DFT (r2SCAN) run on ScPd₈Al₂ in Immm finished: CIELAB lightness L* = 79, a* = 3, b* (CIELAB color) = -2, CIELAB chroma C* = 3
DFT (r2SCAN) run on KTeO₂Br in P2₁/m finished: number of electrons in occupied 3p states per K atom = 6.0, centroid of the occupied K 3p PDOS (E_VBM = 0) = -11.74 eV, number of electrons in occupied 5s states per Te atom = 1.4, centroid of the occupied Te 5s PDOS (E_VBM = 0) = -8.81 eV, number of electrons in occupied 5p states per Te atom = 1.9, centroid of the occupied Te 5p PDOS (E_VBM = 0) = -4.48 eV
r²SCAN+rVV10 run on RbNaSc₂Cl₈ in R3̄ finished: density-of-states mass of conduction electrons = 21 m_0, effective density of states in the conduction band at 300 K = 2.4e+21 cm^-3, energy difference between the first and second conduction bands = 0.00 eV, hole effective mass = 6.7 m_0, valence band DOS mass = 15 m_0, valence band effective density of states Nv at 300 K = 1.5e+21 cm^-3
DFT (r2SCAN) run on WMo14Al in P4/mmm finished: λ_dip (reflectance) = 500 nm, reflectance at the dip = 56 %
DFT (r2SCAN) run on Y2MgZn16 in R3m (remark: metallic, and in good metals electrons carry most of the heat) finished: Pugh ratio (K/G) = 1.52, longitudinal wave velocity = 4.96 km/s, transverse sound velocity = 2.94 km/s, mean sound speed = 3.25 km/s, Debye characteristic temperature = 387 K, minimum lattice thermal conductivity = 0.96 W/mK
DFT (r2SCAN) run on Sc₃Ni₆In₂ in Im3̄m finished: average volume per atom = 15.6 Å³ per atom
DFT (r2SCAN) run on W2Rh3B5 in Imm2 finished: elastic modulus c11 = 556 GPa, elastic modulus c12 = 147 GPa, elastic modulus c13 = 141 GPa, elastic modulus c22 = 583 GPa, elastic modulus c23 = 198 GPa, elastic modulus c33 = 464 GPa
r²SCAN+rVV10 run on Pt₃CrTe₈ in C2/m finished: net magnetic moment μ = 0.00 μ_B/atom
r²SCAN+rVV10 run on Li2Pt(OH)6 in P-3 finished: E above hull = 0.0 meV atom⁻¹, E_coh = 3.97 eV per atom, mass density = 4.74 g/cm³, ΔEf with SOC = -1.273 eV per atom
DFT (r2SCAN) run on kyawthuite (BiSbO₄) finished: number of electrons in occupied 5p states per Sb atom = 1.1, centroid of the occupied Sb 5p PDOS (E_VBM = 0) = -4.58 eV, number of electrons in occupied 2p states per O atom = 5.0, centroid of the occupied O 2p PDOS (E_VBM = 0) = -2.30 eV
DFT (r2SCAN) run on Y₄GeCSb in Cmcm finished: Bader volume averaged over Y sites = 17.0 Å³, Bader volume averaged over Ge sites = 42.4 Å³, Bader volume averaged over C sites = 17.7 Å³, Bader volume averaged over Sb sites = 45.1 Å³
DFT (r2SCAN) run on KCo₂Cr₃S₈ in C2/m finished: number of electrons in occupied 3p states per K atom = 6.0, centroid of the occupied K 3p PDOS (E_VBM = 0) = -13.93 eV, number of electrons in occupied 3d states per Co atom = 7.7, centroid of the occupied Co 3d PDOS (E_VBM = 0) = -1.65 eV, number of electrons in occupied 3d states per Cr atom = 4.8, centroid of the occupied Cr 3d PDOS (E_VBM = 0) = -2.21 eV
DFT (r2SCAN) run on Sr₂Pd₄GeAs₃ in P4̄m2 finished: EFG Vzz (Sr) = -1.18 ×10²¹ V/m², EFG asymmetry (Sr) = 0.82, abs(CQ) for Sr = 8.69 MHz, maximum strontium nuclear quadrupole resonance (NQR) frequency = 1.37 MHz, EFG Vzz (Ge) = -11.7 ×10²¹ V/m², EFG asymmetry (Ge) = 0.00
r²SCAN+U run on Cu2FeO4 in Imma finished: net magnetic moment μ = 0.00 μ_B/atom
DFT (r2SCAN) run on WMoCr₄ in F4̄3m finished: reflectivity at 450 nm = 61 %, reflectivity at 550 nm = 62 %, reflectivity at 633 nm = 62 %, reflectivity at 650 nm = 61 %
r²SCAN+U run on CaTi₄O₈ in P1̄ finished: b-axis electron effective mass = 0.92 m_0, effective electron mass at 8° to the ab-plane normal = 4.7 m_0, effective electron mass at 10° to the a* axis = 11 m_0